compound	space group	functional	result
Ga2AlIn2N5	R3m	r2SCAN	direction-averaged hole mass m_h (harmonic mean) 0.404 mₑ
Cs2LiOCl	P4/mmm	PBEsol	cell volume per atom 26.6 Å³ per atom
TaNbCo4Al6	I4/mmm	PBEsol	cell volume per atom 12.9 Å³ per atom
Zr2Ge	I4/mcm	BEEF-vdW	formation enthalpy -0.72 eV atom⁻¹